| Formula | Symmetry | Case | Functional | Remark | Result |
|---|---|---|---|---|---|
| a-InGaZnO (In:Ga:Zn = 1:1:2) | - | O atom (bonded to 1 Ga and 3 Zn; 3.92 Å from the defect) at an O vacancy holding two H (charge +2; as one H on metal and a hydroxyl; the missing O was bonded to 1 In, 1 Ga and 2 Zn; nearest metals In at 2.0 Å, Zn at 2.2 Å, Zn at 2.4 Å, Ga at 2.6 Å and Zn at 3.5 Å) | LAK on r²SCAN geometries | such values missed their lab check; a learned potential made the glass; includes a lasting rearrangement of the glass | ¹⁷O QCC (C_Q) -2.85 MHz |
| cubic strontium titanium oxide | No. 221 | copper at the titanium position (Cu<sub>Ti</sub>) | HSE06 hybrid DFT | less sure for a partly filled d or f shell; the host's gap is unsure; this method missed its lab check | acceptor ionization energy (-1/0) 0.17 eV; (-1/0) CTL below the CBM 3.16 eV; (-2/-1) CTL above the VBM 1.16 eV; (-2/-1) CTL below the CBM 2.17 eV |